DFT results

Task: estimate the r²SCAN+rVV10 result for Sr₄AsSe₂ (Cmcm, #63).
Answer: d_NN(Sr–Se) 3.04 Å and d_NN(Sr–As) 3.15 Å

Task: estimate the r²SCAN with spin–orbit coupling result for Bi₄VTe₇ (P3̄m1, #164).
Answer: vanadium orbital moment m_orb for S ∥ a -0.037 μ_B

Task: estimate the r²SCAN+rVV10 result for Ba₂NiIr (R3m, #160).
Answer: Ir quadrupolar coupling constant C_Q (absolute value) 216 MHz and position of the highest-frequency peak in the iridium NQR spectrum 108 MHz

Task: estimate the r2SCAN meta-GGA result for Ag₂RhV₂Se₆ (P1̄, #2).
Answer: electron band mass 2.40 mₑ

Task: estimate the r²SCAN+rVV10 result for ZrSi₂(010)/Sb(0001) (remark: the work of separation and contact potential missed their lab checks).
Answer: interface separation energy 1.37 J/m² and work function difference (film minus the substrate) 0.12 eV

Task: estimate the r2SCAN meta-GGA result for amorphous Sb22Te65Se13.
Answer: static dielectric constant 33.959

Q: What does r²SCAN with spin–orbit coupling give for La₂Co₂Ge (C2/c, #15)?
A: The magnetocrystalline anisotropy coefficient is 0.13 MJ/m³ and the magnetic anisotropy energy (MAE) is 0.043 meV per magnetic atom.

Q: What does r2SCAN meta-GGA give for Mg₈Ag₂Au (C2/m, #12) (remark: metallic, and in good metals electrons carry most of the heat)?
A: The longitudinal sound velocity is 4.34 km/s, the shear-wave speed c_s is 2.37 km/s, the average sound speed v_avg is 2.64 km/s, the T_D is 290 K and the minimal lattice thermal conductivity (k_min) is 0.69 W m⁻¹ K⁻¹.